Computed values

Task: estimate the r2SCAN meta-GGA result for Pt4ZnSi3 in #6.
Answer: Pt 5d PDOS at E_F (states/eV/Pt atom) 0.18, Zn 3d PDOS at E_F (states/eV/Zn atom) 0.005 and Si 3p PDOS at E_F (states/eV/Si atom) 0.17

Q: What does r2SCAN meta-GGA give for Sc4GaCSb in #63?
A: The number of electrons in occupied 2p states per C atom is 3.5, the normalized first moment of the occupied C 2p projected density of states about E_F is -2.94 eV, the number of electrons in occupied 5s states per Sb atom is 1.6, the normalized first moment of the occupied Sb 5s projected density of states about E_F is -10.06 eV, the number of electrons in occupied 5p states per Sb atom is 4.0 and the normalized first moment of the occupied Sb 5p projected density of states about E_F is -3.27 eV.

Q: What does r2SCAN meta-GGA give for BaMgAg2In2 in #164?
A: The Mg NQCC (absolute value) is 3.47 MHz, the highest pure quadrupole resonance frequency of magnesium is 1.04 MHz, the Ag-site V_zz is 2.24 ×10²¹ V/m², the EFG asymmetry (Ag) is 0.00, the In-site V_zz is 5.64 ×10²¹ V/m² and the EFG asymmetry (In) is 0.00.

Task: estimate the r2SCAN+U result for Mg14TiVO16 in #123.
Answer: crystal density 3.80 g cm⁻³